Within PBEsol on r²SCAN geometries, amorphous Ru50Ta50 with one added Li atom (largest interstitial voids as initial sites, relaxed, arithmetic mean over sites) (remark: not checked against measurements; a learned potential made the glass) is found to have an insertion energy relative to bulk Li of 0.88 eV. Within r²SCAN+rVV10, the etch step (*Si)SiH3 → *SiH + SiH2(g) (SiH2 leaving; once the site has reacted with 2 H2) on H-terminated Si(100)-(2×1) (one H per dimer atom) (1.18 nm² supercell) (remark: its k-points omit Γ, so the gap may be too wide) is found to have a theoretical E_g of the thin slab before reaction, surface states included of 1.81 eV. Within CCSD(T)//PBE0-D3(BJ), the gas-phase reaction GeH4 + H2O → GeH3(OH) + H2 (remark: not checked against measurements) is found to have an enthalpy of reaction at 298 K of -1.6 kJ mol⁻¹. the aqueous equilibrium [Sc(H2O)7]³⁺ + F⁻ ⇌ [ScF(H2O)5]²⁺ + 2 H2O was studied in ωB97M-V/C-PCM//B3LYP-D4 with no outer waters (remark: the same calculation in ωB97M-V/SMD missed its lab check), where its log stability constant (log₁₀ K) at 25 °C equals 31.0. Cu (Fm-3m, No. 225) (pure shear stress on the (111) plane in the [-1-12] direction) was studied in PBEsol (remark: the same calculation in r2SCAN missed its lab check; in r2SCAN an instability sets in before the peak), where its ideal shear strength (ISS) taken as the first peak in true stress equals 10.6 GPa. An O atom (bonded to 1 W at 1.97 Å and 2 Hf at 2.02 to 2.07 Å; 2.0 Å into the monoclinic HfO2(010) from the electrode's outer plane) in a stack of monoclinic HfO2(010) between W(110) electrodes was studied in r2SCAN (remark: one small model of the interface), where its Bader charge on O in the ground state equals -1.28 e and its screening charge (electrons gained) on the core-hole atom in bands within roughly 1 eV of E_F equals -0.03. the gas-phase ligand exchange Hf(N(CH3)2)4 + BH3 → HfH(N(CH3)2)3 + BH2N(CH3)2 was studied in PBE0-D3(BJ)//ωB97X-D3(BJ) (remark: not checked against measurements), where its ΔH_rxn at 298 K equals -76.6 kJ mol⁻¹. Within RPBE, a single Al adatom on the fcc Al (210) surface (larger simulation cell, 180 sites, ideal bulk termination) (remark: the same calculation in r2SCAN missed its lab check; this ideal face wouldn't be stable in equilibrium) is found to have a migration barrier along [001] of 0.55 eV and a diffusion barrier E_m perpendicular to [001] of 0.67 eV. Within transition-state theory on r²SCAN+rVV10, a lone Ru adatom on two epitaxial Ta monolayers strained to the in-plane lattice of the underlying W(110) (remark: not checked against measurements; the added element's arrangement is assumed) is found to have a per-path rate constant for hopping in the lowest-barrier direction at 25 °C of 53 s⁻¹, a per-path rate constant for hopping in the lowest-barrier direction at 100 °C of 6900 s⁻¹, a per-path rate constant for hopping in the lowest-barrier direction at 250 °C of 1.8e+06 s⁻¹ and a per-path rate constant for hopping in the lowest-barrier direction at 400 °C of 3.8e+07 s⁻¹. Within r²SCAN+rVV10, the reaction [C6H6N]* + HfCl4 → Cl* + [C6H6N]HfCl3 at a full inhibitor layer of aniline (bound by aniline → C6H6N* + H*; 4.5 per nm²), less one molecule per cell, on clean TiSi2(001) with the C54 structure (1.57 nm² surface unit cell) (remark: not checked against measurements; the slab has a lower form) is found to have a ΔE_rxn (separated reactants → separated products) of 0.51 eV. An In atom (with a share of the trapped electrons; neighbours O at 2.17, 2.19, 2.23 and 2.28 Å; nearest metal Zn at 2.66 Å; 1.89 Å from the defect) at an O vacancy (charge 0; the missing O was bonded to 1 In, 1 Ga and 2 Zn; nearest metals Zn at 1.6 Å, In at 1.9 Å, Zn at 2.3 Å, Ga at 2.5 Å and Zn at 3.2 Å) in amorphous In-Ga-Zn oxide (In:Ga:Zn = 1:1:2) was studied in LAK on r²SCAN geometries (remark: such values missed their lab check, which had only other elements; a learned potential made the glass; it may ionize in a larger cell; includes a lasting rearrangement of the glass), where its ¹¹⁵In NQCC (C_Q) equals -238 MHz and its η (EFG) equals 0.79. Within optB88-vdW//rev-vdW-DF2, the reaction Al(C2H5)Cl* → AlCl* + C2H5* on Al-terminated γ-TiAl(110) (remark: this method puts whole depositions too far uphill) is found to have a reaction energy with each species adsorbed separately of 0.35 eV. Within ωB97M-V//ωB97X-D3(BJ), the gas-phase dissociation GeMe2F2⁻ → GeMe2F⁻ + F (remark: not checked against measurements; the ion is at best metastable; a dipole-bound anion wouldn't show in this basis) is found to have a dissociation energy at 0 K of 3.72 eV. An N atom (bonded to 2 C and Hf) of intact adsorbed Hf(NEtMe)4 on pristine Ru(0001) (adsorbed at a surface density of 0.63 × 10¹⁴ per cm²) was studied in PBEsol ΔSCF on r²SCAN+rVV10 geometries (remark: not checked against measurements; the hole is probably overscreened in this small cell; a charge-transfer final state, so the main line may lie higher), where its core-level N 1s binding-energy shift (relative to N bonded to 2 C and Hf in gaseous Hf(NEtMe)4, after adding the adsorbate-free surface's work function) equals 0.24 eV. Within r²SCAN+rVV10//rev-vdW-DF2, the reaction Al(N(CH3)2)Br* → Al(N(CH3)2)* + Br* on Al-terminated Al3Ti(110) (remark: the same calculation in rev-vdW-DF2 missed its lab check; the top lies below the separated reactants or products) is found to have an activation energy from the adsorbed reactant of 0.87 eV. Within r2SCAN, S at the Cu/SiO2 coincidence phase boundary, (111) plane of Cu against the O-terminated (0001) plane of α-quartz SiO2 (substitutional at the most loosely packed Cu site, 0.66 nm² per solute, 4:1 supercell matching, rotation 0°, in-plane strain in SiO2 of 2.8% and 2.8%) (remark: not checked against measurements; an idealized interface, with no sites tried inside the SiO2) is found to have a solute segregation energy, referenced to a substitutional site in bulk Cu (negative values favour segregation) of 0.16 eV. Within DD-PBE0 on r²SCAN geometries, an extra Li atom in ordinary-density amorphous SiO2 built by bond switching (+1 charge state, Fermi level at the middle of the gap, averaged over supercells using the most stable site in each) (remark: not checked against measurements; the glass is a bond-switching model) is found to have an E_sol (ref. free Li atom) of -3.90 eV. Within CCSD(T)//ωB97X-D3(BJ), the gas-phase DEA reaction IrO(OH) + e⁻ → Ir(OH) + O⁻ (remark: not checked against measurements; some of this molecule's thresholds have a large triples correction; includes a large, rough spin-orbit shift) is found to have a minimum energy thermochemically required for the reaction at 0 K of 4.66 eV. Within harmonic transition-state theory on RPBE//rev-vdW-DF2, SiH2OCH(CH2N(CH3)2)(CH3)* + H* formation from SiH3OCH(CH2N(CH3)2)(CH3)* on (100)-oriented, nickel-terminated δ-Ni2Si (axes chosen so that b < a < c) (remark: it probably has a faster way to split) is found to have a log10 k_fwd (s⁻¹) at 200 °C of 13.0, a log10 k_fwd (s⁻¹) at 300 °C of 13.0, a log10 k_fwd (s⁻¹) at 400 °C of 13.0, a common logarithm of the rate constant of the back reaction in s⁻¹ per site, at 300 °C and unit coverages of 12.6 and a log10 of the fraction of gas-phase collisions with the surface that lead to reaction at 300 °C of 0.0. A surface Hf atom (bonded to 6 O, and to O of the adsorbate; 1.1 Å below the adsorbate-free surface's top heavy atom) beside the adsorbed product of the step O-H* + MoO2Cl2 → O-MoO2Cl* + HCl on (001)-oriented monoclinic HfO2 after surface hydroxylation (7.6 × 10¹⁴ OH/cm² in bridging sites) (adsorbed at a surface density of 0.95 × 10¹⁴ per cm²) was studied in r²SCAN ΔSCF on r²SCAN+rVV10 geometries (remark: its lab check passed, but had no case like this; the product may have lower forms; less sure for a transition metal in a compound), where its Hf 4f7/2 BE shift from the substrate signal equals -0.14 eV, its Hf 4f7/2 XPS shift due to initial-state effects, measured from the substrate's own peak equals -0.29 eV and its final-state contribution to the Hf 4f7/2 core-level shift relative to the substrate peak equals 0.15 eV. a-InGaMgO_x (In:Ga:Mg = 1:1:1) was studied in DD-RSH-CAM (Thomas-Fermi range) (remark: a learned potential made the glass; not checked against measurements; this method's gaps are too wide, to judge by measurements on In-Ga-Zn oxides; larger cells give narrower gaps), where its theoretical band gap with tail states equals 4.80 eV. Within r²SCAN ΔSCF on r²SCAN+rVV10 geometries, a Cl atom (in BCl2; bonded to B, and to Mo of the surface) of the adsorbed product of the step BCl3 → BCl2* + Cl* on pristine Mo(110) (adsorbed at a surface density of 0.89 × 10¹⁴ per cm²) (remark: its lab check passed, but had no case like this; the product may have lower forms) is found to have a Cl 2p3/2 binding energy (referenced to the Fermi level, calibrated to one measured line) of 199.25 eV. Sn-substituted CoAl(110) (one Al replaced in the terminating Al/Co plane) was studied in BEEF-vdW on rescaled rev-vdW-DF2 geometries (remark: the same calculation in rev-vdW-DF2 missed its lab check on pure metals; run without spin, though it may be magnetic), where its E_sub (Sn replacing Al, solid α-Sn and solid Al references) equals -0.03 eV and its segregation energy relative to the equivalent site 4.1 Å below the surface (negative if this site is favored) equals -2.03 eV. Within PBEsol, antipolar orthorhombic (Pbca) ZrO2 with Ce on 6.25% of the cation sites, with the dopants filling adjacent cation planes in turn, normal to the polar phase's b axis (stress-free, Zr30Ce2O64 cell) is found to have a shortest pseudocubic lattice parameter of 5.051 Å, a median of the three pseudocubic lattice parameters of 5.094 Å and a long-axis lattice parameter of the pseudocubic cell of 5.265 Å. vacant O site in amorphous Ga–Zn oxide (Ga:Zn = 1:2) was studied in DD-PBE0 (remark: a learned potential made the glass; not checked against measurements), where its std. dev. over samples of the +2/0 transition energy level, most stable site for each charge equals 0.19 eV. The reaction SiH3CH3(g) → SiH2CH3* + H* (dissociative adsorption; SiH2CH3 goes to the Ge atom and H to the Si atom) at two neighbouring rebonded atoms at a step's foot (bare Si and bare Ge) on stepped silicon (001)-(2×1) surface, rebonded SB edge structure, all other surface sites capped by H (surface cell area 4.73 nm²) was studied in r²SCAN+rVV10 (remark: this method missed its lab check on barriers), where its activation energy from the adsorbed state equals 0.20 eV, its transition-state energy relative to the separated reactants equals -0.33 eV and its barrier for the reverse reaction equals 2.02 eV. Within rev-vdW-DF2, Al(CH3)2ClI* on Al/Sc-terminated Al3Sc(111) (remark: some starts fell apart, so it may be short-lived) is found to have a d(Cl_ads–Sc_surf), shortest of 2.61 Å, a d(I_ads–Sc_surf), shortest of 3.05 Å, a max. Al-C bond length (adsorbate) of 1.96 Å, a d(Al–Cl) in the adsorbate of 2.28 Å and a d(Al–I) in the adsorbate of 2.83 Å. a 4-atom Ni cluster on Ag(111) (lowest form found, unreacted with the surface) was studied in r²SCAN+rVV10 (remark: this method missed its lab check), where its cluster binding energy per atom vs. separated adatoms on the surface (positive = bound) equals 0.71 eV, its detachment energy of one atom to an isolated adatom equals 1.00 eV, its formation energy per metal atom (reference: bulk metal) equals 1.53 eV, its cluster binding energy per atom with respect to atoms in vacuum (> 0 if bound) equals 3.32 eV and its binding energy relative to separate adsorbed clusters of 2 and 2 atoms (positive if bound) equals 1.75 eV. Within r²SCAN+rVV10, a P atom (bonded to 3 Cl, and to Ni of the surface) of intact adsorbed PCl3 on bare, unpassivated (110) NiAl (adsorbed at a surface density of 1.08 × 10¹⁴ per cm²) (remark: at best metastable, as a reacted form is lower) is found to have a shortest P–Cl bond of 2.06 Å, a distance from P to its farthest bonded Cl neighbor of 2.08 Å, a P(adsorbate)-Ni(surface) bond distance of 2.10 Å and a vertical offset Δz from the highest non-H atom of the pre-adsorption surface of 2.2 Å. the product complex of the gas-phase ligand exchange Ru(Me-amd)2(CO)2 + SiH2Cl2 → Ru(Me-amd)Cl(CO)2 + SiH2ClN(C(CH3)(NCH3))(CH3) (singlet; Me-amd: N,N'-dimethylacetamidinate) was studied in ωB97M-V//ωB97X-D3(BJ) (remark: not checked against measurements), where its enthalpy relative to the separated reactants at 298 K equals -60.5 kJ mol⁻¹. Within optB86b-vdW, an antiparallel bilayer of GaSe-type AlS on H-MoTe2 in AbA AccA stacking (anion positions in capital letters, lowest plane first, strained to remove the lattice mismatch) (remark: not checked against measurements; sensitive to the choice of valence shells) is found to have an energy relative to AbA BaaB stacking of 67.23 meV per unit cell and an interlayer spacing d (between the facing atomic planes) of 3.928 Å. Within r2SCAN, cleavage along the (0001) plane of SiO2 (P3_121, No. 152) (low-quartz structure, two oxygen-terminated surfaces formed by separating planes initially 0.54 Å apart) is found to have a rigid decohesion energy at an opening of 1.05 Å of 4.731 J/m^2, a rigid decohesion energy at an opening of 1.4 Å of 5.788 J/m^2, a rigid decohesion energy at an opening of 1.9 Å of 6.546 J/m^2, a rigid decohesion energy at an opening of 2.6 Å of 6.898 J/m^2, a rigid decohesion energy at an opening of 3.6 Å of 7.017 J/m^2 and a decohesion energy for complete rigid separation of 7.045 J/m^2.